Computed values

Within HISS, ordered Sn0.25Si0.25Ge0.5 [Pmm2] is found to have a computed smallest direct gap of 0.817 eV.
Within r²SCAN, NbWVO9 [P3m1] is found to have a density of 4.681 g/cm³, a mean distance to the nearest neighbour of 1.802 Å, a lattice constant a of 5.402 Å and a lattice constant c of 6.620 Å.
Within MS2, NaBeBi [P6_3/mmc] is found to have a mean electron effective mass of 0.39 electron masses.
cesium hexafluoroosmate(V) [R-3m] (+3.6% shear strain between [1-100] and [11-20]) was studied in MACE-MPA-0 (machine-learned potential), where its lowest optical phonon at the zone centre (negative if imaginary) equals 29.36 cm⁻¹.
Within HSE, FePtF6 [R-3] (on the lattice of CuPtF6) is found to have a computed band gap of 0.00 eV.
Within r²SCAN, CsAgAsCl6 [C2] (+1% uniaxial strain along [001]) is found to have a longest distance from Ag to its first shell of neighbours of 2.496 Å.
Within DFT-LDA, LiVOsSn [F-43m] is found to have a formation energy of -0.19 eV per atom.
In the lab, Li2CdSnS4 (Pmn21) shows an optical gap of 3.26 eV (diffuse-reflectance spectroscopy). Within HSE, Li2CdSnS4 [I-42m] is found to have a computed smallest direct gap of 2.983 eV.
Within PET-OMAD-S (machine-learned potential), La2AgSi [Fm-3m] is found to have a longitudinal speed of sound in a polycrystal of 3.386 km/s, a transverse speed of sound in a polycrystal of 1.277 km/s and an elastic Debye temperature of 147.1 K.
Lu3RhNi2 [P4/mmm] (on the lattice of Sc3RhNi2) was studied in WC, where its density of states within about 0.2 eV of the Fermi level equals 0.542 states/eV per atom.
ZnInGe [P4/nmm] was studied in PET-OMAD-S (machine-learned potential), where its lowest optical phonon at the zone centre (negative if imaginary) equals -30.14 cm⁻¹.
Within r²SCAN, Nb3CrMo4 [P4/mmm] is found to have a volume of 15.9 Å³ per atom.
ordered In0.5Al0.5P0.5As0.5 [R3m] (+1% biaxial strain in the (0001) plane) was studied in GFN1-xTB (tight binding), where its volume equals 23.9 Å³ per atom.
RuPtGa2 [P4/mmm] was studied in GGA-PBEsol, where its lowest optical phonon at the zone centre (negative if imaginary) equals 102.5 cm⁻¹.
Within HSE, Ru2CuAl [I4/mmm] (on the lattice of Pt2CuAl) is found to have a computed band gap of 0.00 eV.
Within r²SCAN, ZrNb3CN3 [Amm2] is found to have a lattice constant a of 3.176 Å, a lattice constant b of 8.988 Å, a lattice constant c of 6.327 Å, a density of 7.797 g/cm³ and a mean distance to the nearest neighbour of 2.179 Å.
Within GGA-PBEsol, AgSn [Cmcm] is found to have a density of states within about 0.2 eV of the Fermi level of 0.367 states/eV per atom, a Drude plasma energy (mean over directions) of 7.444 eV and a resistivity times mean free path, ρλ (mean over directions) of 10.56 10⁻¹⁶ Ω m².
Within optB88-vdW, RuCo5 [P-62m] is found to have a net magnetic moment of 0.90 μB per atom.
CdB2SiO6 [R-3] (on the lattice of CdB2GeO6) was studied in r²SCAN, where its static dielectric constant equals 10.6.
CuInSiSe4 [I-4] was studied in AM05, where its hole mass (harmonic mean over directions) equals 0.355 m_e.
GaAl5P3As3 [Pmm2] was studied in HSE, where its computed band gap equals 1.82 eV.
Within GGA-PBEsol, CaTiSb2 [R3m] is found to have a formation energy of -0.64 eV per atom.
K2Na2GeO4 [C2/m] was studied in SCAN (remark: doubtful), where its hole mass (harmonic mean over directions) equals 1.217 m_e.
MoN2 [P63/mmc] was studied in PBEsol+DMFT, where its largest lasting moment of a d shell in the paramagnet equals 0.053 μB and its largest instantaneous moment of a d shell equals 1.666 μB.
ordered Hf0.25Ti0.75GaSb [I4mm] was studied in r²SCAN, where its volume equals 19.8 Å³ per atom.
Pb2Zn3S3Se2 [R3m] (on the lattice of Hg2Zn3S3Se2) was studied in PET-MAD-S 1.6 (machine-learned potential), where its lowest optical phonon at the zone centre (negative if imaginary) equals -47.57 cm⁻¹.
Within r²SCAN, Mg2La3In [Cmmm] is found to have a density of states within about 0.2 eV of the Fermi level of 1.027 states/eV per atom, a Drude plasma energy (mean over directions) of 2.625 eV and a resistivity times mean free path, ρλ (mean over directions) of 22.81 10⁻¹⁶ Ω m².
Within SCAN+rVV10, LaAuZnAs2 [P3m1] is found to have a density of states within about 0.2 eV of the Fermi level of 0.058 states/eV per atom.
In5Al3Sb8 [R3m] was studied in GGA-PBEsol, where its shear modulus (Hill average) equals 23.45 GPa, its Young's modulus (Hill average) equals 60.19 GPa, its elastic constant C11 equals 81.70 GPa, its elastic constant C12 equals 30.64 GPa, its elastic constant C13 equals 26.04 GPa and its elastic constant C33 equals 87.96 GPa.
Cd2ZnTe3 [P3m1] (+0.5% biaxial strain in the (0001) plane) was studied in r²SCAN (remark: without LO-TO splitting), where its highest zone-center phonon frequency equals 178 cm⁻¹.
Sr4N2HCl [R-3m] was studied in HSE (remark: without LO-TO splitting), where its highest zone-center phonon frequency equals 774 cm⁻¹.
RbAgS [P4/nmm] was studied in GGA-PBEsol (remark: without LO-TO splitting), where its highest zone-center phonon frequency equals 221 cm⁻¹.